{"compound": "monoclinic hafnia", "space_group": "P2_1/c, monoclinic", "system": "Hf(i), charge +1, spin 1/2, about C1 symmetry", "method": "DD-PBE0 on HSE06 geometries", "sum of Hf atomic spin populations [electrons]": 0.71, "sum of O atomic spin populations [electrons]": 0.29}